Computed values

Task: estimate the LC-ωPBE-D3(BJ)/SMD//B3LYP-D4 with no outer waters and a literature proton hydration energy result for the aqueous ionization of [Cu(C2H4NO2)(H2O)4]⁺ to [Cu(C2H4NO2)(OH)(H2O)2] and H⁺ accompanied by H2O loss (ligand, in any protonation state: glycinate) (remark: the same calculation in ωB97M-V/SMD missed its lab check; the method's mean absolute error on like measurements is 4.1 log units).
Answer: dissociation constant (pKa, 25 °C) 7.3

Task: estimate the r²SCAN+rVV10 result for Y-doped rutile TiO2 with 2 Y replacing Ti and 1 O vacancy per 8 formula units (lowest arrangement found, (101) film clamped to the lattice of RuO2, space group P1, the ideal rutile cell's axes) (remark: not checked against measurements; the rutile cell is partly reconstructed; the cell is polar, so this may be a frozen ferroelectric's response; undoped rutile TiO2 comes out much too soft; includes local shifts around the defects).
Answer: ionic polarization calculated from formal charges 30.3 μC cm⁻²

Q: What does RPBE give for NiSi (MnP-type), (110) twin boundary, Mo on Si site (one solute atom per 0.68 nm²) (remark: not checked against measurements)?
A: The E_seg at the most stable segregation site, relative to a substitutional site in bulk NiSi (negative if bound) is -1.30 eV.

Task: estimate the HSE06 on r²SCAN geometries result for an O atom (bonded to 2 In and 1 Ga; 3.95 Å from the defect) at interstitial H (charge -1; as a hydroxyl; nearest metals Zn at 2.3 Å, Ga at 2.5 Å, Zn at 2.6 Å, In at 2.8 Å and Zn at 2.9 Å) in amorphous phase of In-Ga-Zn-O with 4:2:3 cation stoichiometry (remark: such values missed their lab check; a learned potential made the glass; it may ionize in a larger cell; metals trap two of the electrons, and in HSE06 such forms are almost never as stable as charge +1; includes a lasting rearrangement of the glass).
Answer: ¹⁷O quadrupolar coupling constant C_Q 5.42 MHz